DFT results

Within hybrid DFT (HSE06), Mg on Al's site next to Sc on Al's site in wurtzite AlN (space group P63mc) (charge 0, spin 1/2, about Cs symmetry, nucleus: N with 3 Al at 1.90 to 1.91 Å and 1 Mg at 2.21 Å, with the most spin) is found to have an isotropic hyperfine parameter A_iso of ¹⁴N of 16.7 MHz, a dipolar hyperfine coupling T of ¹⁴N (A∥ = A_iso + 2T) of 30.7 MHz, a C_Q(¹⁴N) of 5.03 MHz, a quadrupolar asymmetry parameter η_Q of 0.02, a Voronoi spin population of the atom of 0.644 electrons and a s-orbital spin population in the atom's PAW sphere of 0.014 electrons.

Within DD-PBE0 on HSE06 geometries, the vacancy–oxygen complex (VB–ON) in h-boron nitride (at the measured lattice, charge -1, spin 1/2, about C2v symmetry, nucleus: N with 3 B at 1.44 to 1.49 Å, 2.47 Å from the atom with the most spin, mean of 2 alike) is found to have an isotropic hyperfine parameter A_iso of ¹⁴N of 8.31 MHz, a dipolar hyperfine coupling T of ¹⁴N (A∥ = A_iso + 2T) of 1.30 MHz, a C_Q(¹⁴N) of -0.15 MHz and a Voronoi spin population of the atom of 0.020 electrons.

Within DD-PBE0 on HSE06 geometries, Al on Ga's site next to Li on Ga's site in wurtzite GaN (space group P63mc) (charge -1, spin 1/2, about C1 symmetry, nucleus: N with 4 Ga at 1.95 to 1.96 Å, 2.99 Å from the atom with the most spin, the higher in isotropic coupling's size of 2 such) is found to have an isotropic hyperfine parameter A_iso of ¹⁴N of 3.84 MHz, a dipolar hyperfine coupling T of ¹⁴N (A∥ = A_iso + 2T) of 2.56 MHz, a C_Q(¹⁴N) of 0.21 MHz and a Voronoi spin population of the atom of 0.045 electrons.